{"formula": "bilayer of α-In2Se3-type In2S3 (fourfold side up) on α-In2Se3-type In2S3 (fourfold side down) sliding from AbBcA BaCcB to AbBcA CbAaC stacking", "case": "under +4% biaxial strain, stacking listed bottom to top, anions in uppercase", "xc": "r²SCAN+rVV10", "remark": "not checked against measurements", "C11 (2D, monolayer) [N/m]": 66.6, "C12 (2D, monolayer) [N/m]": 25.4}